Within r2SCAN meta-GGA, chalcopyrite magnesium germanium arsenide is found to have an average net Bader charge per Mg atom of 1.59 e, an average net Bader charge per Ge atom of 0.55 e and an average net Bader charge per As atom of -1.07 e.

Within r2SCAN meta-GGA, orthorhombic RhZnGa2 (space group Cmcm, #63) is found to have a hyperbolic bandwidth of 0.00 eV and a mean imaginary dielectric constant ε₂ due to interband transitions at wavelengths of 800 to 2500 nm of 24.

rhombohedral GeV(BO3)2 (space group R-3, #148) was studied in r²SCAN+U, where its B 2p orbital occupancy per atom equals 1.0, its occupied B 2p band centre relative to the VBM equals -7.67 eV, its O 2p orbital occupancy per atom equals 4.9 and its occupied O 2p band centre relative to the VBM equals -5.99 eV.

monoclinic ordered MgIn0.5Al0.5F4 (space group C2/m, #12) was studied in r2SCAN meta-GGA, where its average net Bader charge per Mg atom equals 1.79 e, its average net Bader charge per In atom equals 0.95 e, its average net Bader charge per Al atom equals 2.65 e and its average net Bader charge per F atom equals -0.90 e.

RbCoRuCl6 (space group C2) was studied in r²SCAN+U+rVV10, where its average Bader volume of Rb equals 28.4 Å^3, its average Bader volume of Co equals 10.5 Å^3, its average Bader volume of Ru equals 13.4 Å^3 and its average Bader volume of Cl equals 28.8 Å^3.

hexagonal Pd6InTe2 (space group P-62m, #189) was studied in r2SCAN meta-GGA, where its Pd 4d orbital occupancy per atom equals 9.3, its centre of gravity of the occupied Pd 4d states with respect to the Fermi energy equals -2.97 eV, its In 5s orbital occupancy per atom equals 1.2, its centre of gravity of the occupied In 5s states with respect to the Fermi energy equals -6.44 eV, its In 5p orbital occupancy per atom equals 2.0 and its centre of gravity of the occupied In 5p states with respect to the Fermi energy equals -3.60 eV.

ZrMnRhIr (space group F-43m) was studied in r2SCAN meta-GGA, where its computed E_gap equals 0.0 eV.

Within r2SCAN meta-GGA, monoclinic Ti8TaBi2 (space group C2/m, #12) is found to have a magnitude of the Ta spin magnetic moment with spin-orbit coupling of 0.15 μ_B.

monoclinic Pd2PtGa8 (space group C2/m, #12) was studied in r2SCAN meta-GGA, where its ħω_p equals 4.82 eV, its √⟨v_F²⟩ equals 8.21 ×10⁵ m/s, its ρλ equals 18.2 ×10⁻¹⁶ Ω m², its lowest plasma frequency ω_p equals 3.77 eV, its maximum plasma frequency equals 5.78 eV and its resistivity scaling figure of merit ρλ for the best axis equals 13.5 ×10⁻¹⁶ Ω m².

triclinic C26H40O2 (space group P-1, #2) was studied in r²SCAN+rVV10, where its m_e* (3° from [100]) equals 4.6 m_e and its electron effective mass m_e* (5° off the b-axis) equals 12 m_e.

AuPS2 (space group Cm) was studied in r²SCAN+rVV10, where its computed min. direct gap equals 0.89 eV and its computed electronic band gap E_g with SOC included equals 0.58 eV.

ScNb3Fe8 (space group R3m) was studied in r2SCAN meta-GGA, where its electronic density of states at the Fermi level N(E_F) equals 0.79 per eV per atom.